PBEsol predicts that rhombohedral LaFeO3 (R-3c, No. 167) (under 12 GPa) has a relative volume variation of -5.681 %.